Calculated properties

Formula  System  Theory  Remark  Stable charge state q at E$_F$ = E$_V$ (amorphous Si$_3$N$_4$) [e]  q at E$_F$ = E$_{CBM}$ of amorphous Si$_3$N$_4$ [e]
O vacancy near the interface of SiO$_2$ on Si$_3$N$_4$  within a-SiO$_2$, 2.7 Å beyond interface 1, first shell of 2 Si  DFT-r2SCAN  one site in one model; shallow levels aren't counted  2  -1